Simulation summary

HSE06 run on tetragonal InGaP2(100) [zincblende (110)] on a tetragonal ZnSnP2(110) substrate (remark: not checked against measurements) finished: valence offset (film less substrate) = -0.05 eV, conduction offset (film less substrate) = 0.03 eV
r²SCAN+rVV10 with HSE06 band edges run on monoclinic ZrS3(001) on a monoclinic HfSe3(001) substrate finished: valence offset (film less substrate) = -1.04 eV, conduction offset (film less substrate) = 0.10 eV
r²SCAN+rVV10 with HSE06 band edges run on orthorhombic BaSiN2(010) on a cubic Cu3NbS4(110) substrate finished: valence offset (film less substrate) = 1.14 eV, conduction offset (film less substrate) = 2.70 eV
r²SCAN+rVV10 with HSE06 band edges run on I-42d ZnGeAs2(100) on F-43m CuBr(100), fit 2 (remark: not checked against measurements) finished: valence offset (film less substrate) = 0.37 eV, conduction offset (film less substrate) = -0.80 eV
r²SCAN+rVV10 with HSE06 band edges run on cubic ScPtSb(100) on a tetragonal BaTiO3(100) substrate finished: valence offset (film less substrate) = 3.51 eV, conduction offset (film less substrate) = 1.00 eV
r²SCAN+rVV10 with HSE06 band edges run on monoclinic MgMoO4(110) on a tetragonal Si3Ge(210) [diamond structure (310)] substrate finished: valence offset (film less substrate) = -3.67 eV, conduction offset (film less substrate) = 0.62 eV
r²SCAN+rVV10 with HSE06 band edges run on rhombohedral AlF3(01-12) on a cubic InSb(110) substrate finished: valence offset (film less substrate) = -7.99 eV
r²SCAN+rVV10 with HSE06 band edges run on rhombohedral NaRhO2(10-11) on a monoclinic Ga2S3(010) substrate finished: valence offset (film less substrate) = 0.16 eV, conduction offset (film less substrate) = 0.43 eV
r²SCAN+rVV10 with HSE06 band edges run on trigonal TiS2(0001) on a wurtzite-derived Mg2PN3(100) substrate finished: valence offset (film less substrate) = 0.52 eV, conduction offset (film less substrate) = -4.02 eV
r²SCAN+rVV10 run on I-42d AgAlTe2(110) on F-43m CdSe(110) (remark: not checked against measurements) finished: valence offset (film less substrate) = 0.76 eV, conduction offset (film less substrate) = 1.42 eV
r²SCAN+rVV10 with HSE06 band edges run on tetragonal MgSiAs2(001) on a cubic GaAs(100) substrate, fit 2 (remark: not checked against measurements) finished: valence offset (film less substrate) = -0.35 eV, conduction offset (film less substrate) = 0.10 eV
r²SCAN+rVV10 with HSE06 band edges run on TiO2(112) [I41/amd] on an orthorhombic HfGeTe4(010) substrate finished: valence offset (film less substrate) = -3.35 eV, conduction offset (film less substrate) = -0.41 eV
r²SCAN+rVV10 run on P-4m2 AlInP2(100) [zincblende (110)] on P-4m2 AlGaAs2(112) [zincblende (110)], fit 4 (remark: not checked against measurements) finished: valence offset (film less substrate) = -0.35 eV, conduction offset (film less substrate) = 0.08 eV
r²SCAN+rVV10 with HSE06 band edges run on R-3m Th3N4(0001) on P41212 TeO2(110) finished: valence offset (film less substrate) = 1.80 eV, conduction offset (film less substrate) = -0.09 eV
r²SCAN+rVV10 with HSE06 band edges run on chalcopyrite AgAlTe2(110) on a ferroelectric orthorhombic ZrO2(110) substrate finished: valence offset (film less substrate) = 3.25 eV, conduction offset (film less substrate) = -0.29 eV
r²SCAN+rVV10 with HSE06 band edges run on monoclinic As2Te3(001) on a tetragonal ZnF2(100) substrate finished: valence offset (film less substrate) = 5.21 eV, conduction offset (film less substrate) = -0.28 eV
r²SCAN+rVV10 with HSE06 band edges run on I-42m NiSi3P4(101) on P63mc GaN(11-20) finished: valence offset (film less substrate) = 1.83 eV, conduction offset (film less substrate) = -0.45 eV
r²SCAN+rVV10 with HSE06 band edges run on spinel MgIn2S4(100) on a fluorite-type HgF2(100) substrate finished: valence offset (film less substrate) = 1.89 eV, conduction offset (film less substrate) = 2.13 eV
r²SCAN+rVV10 with HSE06 band edges run on Pnma LaInO3(110) on P63/mmc LiNbO2(0001) finished: valence offset (film less substrate) = -2.53 eV, conduction offset (film less substrate) = -0.54 eV
r²SCAN+rVV10 with HSE06 band edges run on tetragonal Cu2CdGeSe4(001) on a tetragonal AlGaAs2(001) [zincblende (100)] substrate finished: valence offset (film less substrate) = -0.77 eV, conduction offset (film less substrate) = -1.69 eV
r²SCAN+rVV10 with HSE06 band edges run on tetragonal AlInP2(112) [zincblende (110)] on a rutile CoF2(100) substrate finished: valence offset (film less substrate) = 2.43 eV, conduction offset (film less substrate) = -0.35 eV
r²SCAN+rVV10 with HSE06 band edges run on monoclinic Zn2V2O7(110) on a cubic Na2Se(111) substrate finished: valence offset (film less substrate) = -2.60 eV, conduction offset (film less substrate) = -2.09 eV
r²SCAN+rVV10 with HSE06 band edges run on I41/a BaWO4(001) on Pnma LaYO3(100) finished: valence offset (film less substrate) = -1.43 eV, conduction offset (film less substrate) = -1.57 eV
r²SCAN+rVV10 with HSE06 band edges run on hexagonal InGaO3(0001) on a spinel Mg2GeO4(111) substrate finished: valence offset (film less substrate) = -0.45 eV, conduction offset (film less substrate) = -2.40 eV